DFT results

Calculations on an O atom (bonded to 1 In, 1 Ga and 2 Zn; 2.73 Å from the defect) at interstitial H (charge -1; as H on metal; nearest metals Zn at 1.6 Å, Zn at 1.8 Å, In at 2.7 Å, In at 2.7 Å and Zn at 3.2 Å) in amorphous InGaZnO4 (a-InGaZnO4) with HSE06 on r2SCAN geometries (remark: such values missed their lab check; a learned potential made the glass; usually not the lowest form at this charge; includes a lasting rearrangement of the glass) yield a ¹⁷O quadrupole coupling constant (C_Q) of 3.88 MHz.